Computed values

| Compound | System | Functional | Remark | Result |
|---|---|---|---|---|
| reaction IrO(Cp)* → Ir(Cp)* + O* on Ir(111) | - | harmonic transition-state theory on r2SCAN+rVV10//rev-vdW-DF2 | the same calculation in rev-vdW-DF2 missed its lab check on barriers; an adsorbate's ring lies on the surface, and has nearly left its metal; the barrier may be far too high, as the path may not begin at the reactant's lowest pose | log10 of the forward rate constant in s⁻¹ (200 °C) 7.3; log10 of the forward rate constant in s⁻¹ (300 °C) 8.5; log10 of the forward rate constant in s⁻¹ (400 °C) 9.4 |
| the reaction SiBrN(CH3)2* → N(CH3)2* + SiBr* on Mo/Si-terminated tetragonal MoSi2(110) | - | harmonic transition-state theory on r2SCAN+rVV10//rev-vdW-DF2 | the same calculation in rev-vdW-DF2 missed its lab check on barriers | log10 of the forward rate constant in s⁻¹ (200 °C) 3.2; log10 of the forward rate constant in s⁻¹ (300 °C) 5.0; log10 of the forward rate constant in s⁻¹ (400 °C) 6.3; log10 of the backward rate constant in s⁻¹ (300 °C, per site at unit coverages) 7.5 |
| CH3CNCH3* → CH3NCCH2* + H* on Al/Cu-terminated η2-CuAl(001) (axes b < c < a) | - | harmonic transition-state theory on optB88-vdW//rev-vdW-DF2 | the same calculation in rev-vdW-DF2 missed its lab check on barriers | log10 of the forward rate constant in s⁻¹ (200 °C) 2.4; log10 of the forward rate constant in s⁻¹ (300 °C) 4.1; log10 of the forward rate constant in s⁻¹ (400 °C) 5.3; log10 of the backward rate constant in s⁻¹ (300 °C, per site at unit coverages) 4.3 |
| the reaction CH2NH* → CH2* + NH* on Si/Ti-terminated Ti5Si3(0001) | - | harmonic transition-state theory on r2SCAN+rVV10//rev-vdW-DF2 | the same calculation in rev-vdW-DF2 missed its lab check on barriers; run without spin, with rev-vdW-DF2's change with spin added; the program warned about an electronic state | log10 of the forward rate constant in s⁻¹ (200 °C) 5.3; log10 of the forward rate constant in s⁻¹ (300 °C) 6.7; log10 of the forward rate constant in s⁻¹ (400 °C) 7.7; log10 of the backward rate constant in s⁻¹ (300 °C, per site at unit coverages) -11.1; log10 of the reaction probability per collision from the gas (300 °C) 0.0 |
| the reaction chd* → cyclo[CH2CHCHCHCHCH]* + H* on Ru(0001) precovered with 2.0 CH2CHCHCH2 per nm² | 1.02 nm² cell, chd: 1,3-cyclohexadiene | harmonic transition-state theory on optB88-vdW//rev-vdW-DF2 | the same calculation in rev-vdW-DF2 missed its lab check on clean surfaces' barriers; the barrier may be too high, as the path starts above the reactants' lowest state; may be too fast, as any rise to the separated fragments isn't counted | log10 of the forward rate constant in s⁻¹ (200 °C) 9.9; log10 of the forward rate constant in s⁻¹ (300 °C) 10.4; log10 of the forward rate constant in s⁻¹ (400 °C) 10.8 |
| surface step HCl_ads → Cl_ads + H_ads on tetragonal WSi2(112) (Si-terminated) with 8.0 Cl per nm² preadsorbed | slab cell with a surface area of 1.24 nm² | harmonic transition-state theory on r2SCAN+rVV10//rev-vdW-DF2 | the same calculation in rev-vdW-DF2 missed its lab check on clean surfaces' barriers; the surface itself rearranges; the layer rearranges into a lower form than its reference; the layer has a lower arrangement that the search missed; counts from the reactant's rearranged layer; may include a further rebuilding of the surface | log10 of the forward rate constant in s⁻¹ (200 °C) 5.7; log10 of the forward rate constant in s⁻¹ (300 °C) 6.6; log10 of the forward rate constant in s⁻¹ (400 °C) 7.3 |
| Cl atom transfer from adsorbed AlH(CH3)2Cl to the Al-terminated NiAl(100) surface, leaving AlH(CH3)2* | - | harmonic transition-state theory on rev-vdW-DF2 | this method missed its lab check on barriers; a bond is so stretched that an adsorbate may be little more than its pieces | log10 of the forward rate constant in s⁻¹ (200 °C) 10.0; log10 of the forward rate constant in s⁻¹ (300 °C) 10.4; log10 of the forward rate constant in s⁻¹ (400 °C) 10.7 |
| reaction Ni(CH2CHCH2)(Cp)* → Ni(cyclo[CCHCHCHCH])(CH2CHCH2)* + H* on Ni/Si-terminated NiSi(111) precovered with 5.2 Cl per nm² | slab cell with a surface area of 1.16 nm² | harmonic transition-state theory on RPBE//rev-vdW-DF2 | the layer rearranges into a higher form than its reference, and a lower one may exist; the search may have missed a lower arrangement of the layer; may be too fast, as any rise to the separated fragments isn't counted; the reactant is unbound in this method, so this means little | log10 of the forward rate constant in s⁻¹ (200 °C) -5.0; log10 of the forward rate constant in s⁻¹ (300 °C) -2.1; log10 of the forward rate constant in s⁻¹ (400 °C) 0.0 |
| elementary step SiCl3OC(CH3)(CHC(CH3)(O))* → SiCl3* + acac* on Sc/Si-terminated ScSi(010), axis setting c < a < b | acac: acetylacetonate | harmonic transition-state theory on rev-vdW-DF2 | this method missed its lab check on barriers; a lower, chelated state may have been missed; the path may rise further; it probably has a faster way to split; only an estimate, as no saddle converged | log10 of the forward rate constant in s⁻¹ (200 °C) 11.6; log10 of the forward rate constant in s⁻¹ (300 °C) 11.7; log10 of the forward rate constant in s⁻¹ (400 °C) 11.8 |
| formation of HCO* and OH* from HCOOH* on rhodium (111) precovered with CH2CHCH2 at an areal density of 3.0 × 10¹⁴ cm⁻² | slab cell with a surface area of 1.01 nm² | harmonic transition-state theory on RPBE//rev-vdW-DF2 | the reactant is unbound in this method, so this means little | log10 of the forward rate constant in s⁻¹ (200 °C) 4.9; log10 of the forward rate constant in s⁻¹ (300 °C) 6.1; log10 of the forward rate constant in s⁻¹ (400 °C) 7.0 |
| reaction Ti(N(CH3)2)2Cl2* + SiI3* → Ti(N(CH3)2)2Cl* + SiClI3* on Si/Ti-terminated C54-TiSi2(131) (axes a < b < c) | - | harmonic transition-state theory on r2SCAN+rVV10//rev-vdW-DF2 | the same calculation in rev-vdW-DF2 missed its lab check on barriers; close to its periodic image, so may depend on the cell's size; the barrier may be far too high, as the top wasn't joined to the reactant; no saddle, as the path falls straight to the products; a reactant or product has no intact minimum | log10 of the forward rate constant in s⁻¹ (200 °C, per site at unit coverages) -3.7; log10 of the forward rate constant in s⁻¹ (300 °C, per site at unit coverages) -0.7; log10 of the forward rate constant in s⁻¹ (400 °C, per site at unit coverages) 1.4 |
| elementary step CHC* → C2* + H* at the Al/Ru-terminated (110) surface of RuAl | - | harmonic transition-state theory on optB88-vdW//rev-vdW-DF2 | the same calculation in rev-vdW-DF2 missed its lab check on barriers | log10 of the forward rate constant in s⁻¹ (200 °C) 1.6; log10 of the forward rate constant in s⁻¹ (300 °C) 3.7; log10 of the forward rate constant in s⁻¹ (400 °C) 5.2; log10 of the backward rate constant in s⁻¹ (300 °C, per site at unit coverages) 5.5 |